compound; case; theory; remark; initial-state Zn 1s binding-energy shift (relative to its element's mean in the defect-free film) [eV]; initial-state Zn 1s binding-energy shift (relative to the same atom without the defect) [eV]
amorphous In-Zn oxide (In:Zn = 1:3); "Zn atom (bonded to 4 O; 3.38 Å from the defect) at an O vacancy holding one H (charge -1; as H on metal; the missing O was bonded to 2 In and 1 Zn; nearest metals Zn at 1.9 Å, In at 2.1 Å, In at 2.2 Å, Zn at 2.6 Å and Zn at 2.9 Å)"; r²SCAN; "not checked against measurements; a learned potential made the glass; it may ionize in a larger cell; metals trap two of the electrons, and in HSE06 such forms are almost never as stable as charge +1; without the cell's charged background, about 0.2 eV higher per unit of positive charge; with the core hole its sign may differ"; 0.29; 0.10
amorphous gallium zinc oxide with an atomic Ga:Zn ratio of 1:5; "Zn atom (bonded to 4 O; 3.98 Å from the defect) at an O vacancy (charge 0; the missing O was bonded to 4 Zn; nearest metals Zn at 1.5 Å, Zn at 1.5 Å, Zn at 1.9 Å, Zn at 2.4 Å and Zn at 3.4 Å)"; r²SCAN; "not checked against measurements; a learned potential made the glass; with the core hole its sign may differ"; 0.23; -0.06
amorphous gallium zinc oxide with an atomic Ga:Zn ratio of 5:1; "Zn atom (bonded to 5 O; to 4 O without the defect; 2.50 Å from the defect) at interstitial H (charge -1; as a hydroxyl; nearest metals Ga at 2.2 Å, Zn at 2.5 Å, Ga at 2.5 Å, Ga at 2.7 Å and Ga at 3.1 Å)"; r²SCAN; "not checked against measurements; a learned potential made the glass; metals trap two of the electrons; includes a lasting rearrangement of the glass; without the cell's charged background, about 0.2 eV higher per unit of positive charge; with the core hole its sign may differ"; -0.01; -0.16
low-density a-InGaZnO4 (ρ = 5.53 g/cm³); "Zn atom (bonded to 4 O; 3.95 Å from the defect) at interstitial H (charge +1; as a hydroxyl; nearest metals Ga at 2.3 Å, Zn at 2.3 Å, Zn at 2.7 Å, Ga at 2.8 Å and In at 3.0 Å)"; r²SCAN; "not checked against measurements; a learned potential made the glass; without the cell's charged background, about 0.2 eV higher per unit of positive charge; with the core hole its sign may differ"; -0.20; -0.38
amorphous gallium zinc oxide with an atomic Ga:Zn ratio of 1:2; "Zn atom (bonded to 4 O; 3.36 Å from the defect) at an O vacancy (charge +2; the missing O was bonded to 2 Ga and 2 Zn; nearest metals Zn at 2.1 Å, Ga at 2.2 Å, Ga at 2.5 Å, Zn at 2.6 Å and Zn at 3.1 Å)"; r²SCAN; "not checked against measurements; a learned potential made the glass; includes a lasting rearrangement of the glass; without the cell's charged background, about 0.2 eV higher per unit of positive charge; with the core hole its sign may differ"; 0.04; 0.03
amorphous indium zinc oxide with an atomic In:Zn ratio of 1:5; "Zn atom (bonded to 4 O; 3.90 Å from the defect) at interstitial H (charge -1; as a hydroxyl; nearest metals Zn at 2.3 Å, Zn at 2.5 Å, Zn at 2.5 Å, Zn at 2.5 Å and In at 2.8 Å)"; r²SCAN; "not checked against measurements; a learned potential made the glass; it may ionize in a larger cell; metals trap two of the electrons, and in HSE06 such forms are almost never as stable as charge +1; includes a lasting rearrangement of the glass; without the cell's charged background, about 0.2 eV higher per unit of positive charge; with the core hole its sign may differ"; -0.28; -0.11
amorphous In-Ga-Zn-O (In:Ga:Zn = 5:1:3); "Zn atom (bonded to 3 O and 1 H; to 4 O without the defect; 1.74 Å from the defect) at an O vacancy holding one H (charge +1; as H on metal; the missing O was bonded to 1 In, 1 Ga and 1 Zn; nearest metals Ga at 1.7 Å, Zn at 1.8 Å, In at 2.3 Å, Zn at 3.4 Å and In at 3.5 Å)"; r²SCAN; "not checked against measurements; a learned potential made the glass; without the cell's charged background, about 0.2 eV higher per unit of positive charge; with the core hole its sign may differ"; 0.93; 1.00
amorphous In-Ga-Zn-O (In:Ga:Zn = 1:3:2); "Zn atom (neighbours O at 1.95, 1.97 and 2.01 Å; H at 1.72 Å; nearest metal Zn at 2.89 Å; 1.7 Å from the defect) at an O vacancy holding two H (charge 0; as two H on metals; the missing O was bonded to 1 Ga and 3 Zn; nearest metals Zn at 1.7 Å, Zn at 2.0 Å, Ga at 2.3 Å, Zn at 2.9 Å and Ga at 3.2 Å)"; r²SCAN; "not checked against measurements; a learned potential made the glass; with the core hole its sign may differ"; 0.57; 0.55
amorphous In-Ga-Zn-O (In:Ga:Zn = 2:1:3); "Zn atom (bonded to 4 O and 1 H; to 5 O without the defect; 2.02 Å from the defect) at an O vacancy with one H 3.7 Å away (charge +1; as H on metal; the missing O was bonded to 3 In and 2 Zn; the metals nearest to the vacant site are Zn at 2.2 Å, In at 2.2 Å, In at 2.3 Å, In at 2.5 Å and Zn at 2.5 Å)"; r²SCAN; "not checked against measurements; a learned potential made the glass; without the cell's charged background, about 0.2 eV higher per unit of positive charge; with the core hole its sign may differ"; 0.18; 0.23
amorphous In-Ga-Zn-O (In:Ga:Zn = 1:3:6); "Zn atom (bonded to 4 O; 2.39 Å from the defect) at interstitial H (charge +1; as a hydroxyl; nearest metals Zn at 2.4 Å, Zn at 2.4 Å, Zn at 2.6 Å, Ga at 2.8 Å and Zn at 2.8 Å)"; r²SCAN; "not checked against measurements; a learned potential made the glass; includes a lasting rearrangement of the glass; without the cell's charged background, about 0.2 eV higher per unit of positive charge; with the core hole its sign may differ"; -0.06; 0.29
amorphous In-Ga-Zn-O (In:Ga:Zn = 5:1:6); "Zn atom (bonded to 4 O; to 5 O without the defect; 3.89 Å from the defect) at interstitial H (charge -1; as a hydroxyl; nearest metals In at 2.6 Å, In at 2.6 Å, In at 2.6 Å, Ga at 2.7 Å and Zn at 2.9 Å)"; r²SCAN; "not checked against measurements; a learned potential made the glass; it may ionize in a larger cell; metals trap two of the electrons, and in HSE06 such forms are almost never as stable as charge +1; includes a lasting rearrangement of the glass; without the cell's charged background, about 0.2 eV higher per unit of positive charge; with the core hole its sign may differ"; 0.19; 0.21
amorphous In-Ga-Zn-O (In:Ga:Zn = 2:1:1); "Zn atom (bonded to 4 O; to 5 O without the defect; 1.88 Å from the defect) at an O vacancy (charge +2; the missing O was bonded to 2 Ga and 1 Zn; nearest metals Ga at 1.8 Å, Zn at 1.9 Å, Ga at 2.7 Å, Ga at 2.7 Å and Ga at 3.4 Å)"; r²SCAN; "not checked against measurements; a learned potential made the glass; without the cell's charged background, about 0.2 eV higher per unit of positive charge; with the core hole its sign may differ"; 0.50; 0.22
amorphous gallium zinc oxide with an atomic Ga:Zn ratio of 1:1; "Zn atom (bonded to 4 O and 1 H; to 4 O without the defect; 1.79 Å from the defect) at interstitial H (charge -1; as H on metal; nearest metals Zn at 1.7 Å, Zn at 1.8 Å, Zn at 2.3 Å, Zn at 2.4 Å and Zn at 2.7 Å)"; r²SCAN; "not checked against measurements; a learned potential made the glass; usually not the lowest form at this charge; includes a lasting rearrangement of the glass; without the cell's charged background, about 0.2 eV higher per unit of positive charge; with the core hole its sign may differ"; -0.12; -0.22
amorphous indium zinc oxide with an atomic In:Zn ratio of 1:2; "Zn atom (bonded to 4 O; 3.79 Å from the defect) at an O vacancy (charge +2; the missing O was bonded to 1 In and 3 Zn; nearest metals Zn at 2.0 Å, Zn at 2.1 Å, Zn at 2.5 Å, In at 2.8 Å and In at 2.9 Å)"; r²SCAN; "not checked against measurements; a learned potential made the glass; includes a lasting rearrangement of the glass; without the cell's charged background, about 0.2 eV higher per unit of positive charge; with the core hole its sign may differ"; 0.28; 0.24
amorphous In-Ga-Zn oxide (In:Ga:Zn = 1:1:2); "Zn atom (bonded to 4 O; 2.85 Å from the defect) at an O vacancy holding two H (charge +2; as one H on metal and a hydroxyl; the missing O was bonded to 1 In, 1 Ga and 2 Zn; nearest metals Zn at 2.0 Å, Zn at 2.0 Å, In at 2.2 Å, Ga at 2.4 Å and Zn at 3.4 Å)"; r²SCAN; "not checked against measurements; a learned potential made the glass; without the cell's charged background, about 0.2 eV higher per unit of positive charge; with the core hole its sign may differ"; 0.15; 0.18
amorphous indium zinc oxide with an atomic In:Zn ratio of 5:1; "Zn atom (bonded to 4 O; 2.30 Å from the defect) at two interstitial H from a split H2 (charge 0; as one H on metal and a hydroxyl; the metals nearest to either H are In at 1.8 Å, Zn at 2.3 Å, Zn at 2.4 Å, In at 2.8 Å and In at 2.8 Å)"; r²SCAN; "not checked against measurements; a learned potential made the glass; with the core hole its sign may differ"; -0.04; -0.03
amorphous In-Ga-Zn-O (In:Ga:Zn = 1:2:1); "Zn atom (neighbours O at 1.92, 1.93 and 1.95 Å; H at 1.71 Å; nearest metal Ga at 3.12 Å; 1.71 Å from the defect) at an O vacancy holding one H (charge +1; as H on metal; the missing O was bonded to 2 In, 1 Ga and 1 Zn; nearest metals Zn at 2.0 Å, In at 2.2 Å, In at 2.3 Å, Ga at 2.5 Å and In at 3.3 Å)"; r²SCAN; "not checked against measurements; a learned potential made the glass; without the cell's charged background, about 0.2 eV higher per unit of positive charge; with the core hole its sign may differ"; 0.53; 0.68
amorphous In-Ga-Zn-O (In:Ga:Zn = 2:1:2); "Zn atom (bonded to 4 O; 3.45 Å from the defect) at interstitial H (charge -1; as H on metal; nearest metals Zn at 1.6 Å, In at 1.9 Å, Ga at 3.4 Å, Zn at 3.5 Å and Zn at 3.5 Å)"; r²SCAN; "not checked against measurements; a learned potential made the glass; usually not the lowest form at this charge; without the cell's charged background, about 0.2 eV higher per unit of positive charge; with the core hole its sign may differ"; 0.23; -0.11
amorphous In-Ga-Zn oxide (In:Ga:Zn = 2:3:1); "Zn atom (bonded to 4 O; 3.51 Å from the defect) at an O vacancy holding one H (charge -1; as H on metal; the missing O was bonded to 1 In, 2 Ga and 1 Zn; nearest metals Ga at 1.6 Å, Ga at 1.8 Å, Zn at 2.5 Å, In at 2.8 Å and Ga at 3.3 Å)"; r²SCAN; "not checked against measurements; a learned potential made the glass; metals trap two of the electrons, and in HSE06 such forms are almost never as stable as charge +1; without the cell's charged background, about 0.2 eV higher per unit of positive charge; with the core hole its sign may differ"; -0.17; 0.00
amorphous In-Ga-Zn-O (In:Ga:Zn = 3:2:1); "Zn atom (bonded to 5 O; to 4 O without the defect; 2.65 Å from the defect) at an O vacancy holding two H (charge 0; as two H on metals; the missing O was bonded to 2 In, 1 Ga and 1 Zn; nearest metals Zn at 1.7 Å, Ga at 2.0 Å, In at 2.8 Å, In at 2.8 Å and In at 3.2 Å)"; r²SCAN; "not checked against measurements; a learned potential made the glass; includes a lasting rearrangement of the glass; with the core hole its sign may differ"; 0.06; -0.31
amorphous indium zinc oxide with an atomic In:Zn ratio of 1:1; "Zn atom (bonded to 4 O; 3.64 Å from the defect) at interstitial H (charge -1; as H on metal; nearest metals In at 1.8 Å, In at 2.7 Å, Zn at 2.9 Å, In at 2.9 Å and Zn at 3.5 Å)"; r²SCAN; "not checked against measurements; a learned potential made the glass; the structure isn't a minimum in HSE06; usually not the lowest form at this charge; without the cell's charged background, about 0.2 eV higher per unit of positive charge; with the core hole its sign may differ"; -0.35; 0.01
amorphous In-Ga-Zn-O (In:Ga:Zn = 3:1:1); "Zn atom (bonded to 4 O; 2.61 Å from the defect) at interstitial H (charge +1; as a hydroxyl; nearest metals In at 2.5 Å, Ga at 2.6 Å, Zn at 2.6 Å, In at 2.6 Å and In at 2.7 Å)"; r²SCAN; "not checked against measurements; a learned potential made the glass; without the cell's charged background, about 0.2 eV higher per unit of positive charge; with the core hole its sign may differ"; -0.30; 0.20
amorphous In-Ga-Zn-O (In:Ga:Zn = 4:1:1); "Zn atom (bonded to 5 O; 3.54 Å from the defect) at interstitial H (charge -1; as a hydroxyl; nearest metals In at 2.6 Å, In at 2.7 Å, In at 2.7 Å, In at 2.7 Å and In at 2.7 Å)"; r²SCAN; "not checked against measurements; a learned potential made the glass; the structure isn't a minimum in HSE06; it may ionize in a larger cell; metals trap two of the electrons, and in HSE06 such forms are almost never as stable as charge +1; without the cell's charged background, about 0.2 eV higher per unit of positive charge; with the core hole its sign may differ"; -0.04; 0.07
amorphous gallium zinc oxide with an atomic Ga:Zn ratio of 2:1; "Zn atom (bonded to 4 O; 3.30 Å from the defect) at an O vacancy (charge +2; the missing O was bonded to 3 Ga; nearest metals Ga at 2.5 Å, Ga at 3.3 Å, Zn at 3.3 Å, Zn at 3.4 Å and Ga at 3.5 Å)"; r²SCAN; "not checked against measurements; a learned potential made the glass; includes a lasting rearrangement of the glass; without the cell's charged background, about 0.2 eV higher per unit of positive charge; with the core hole its sign may differ"; -0.30; -0.06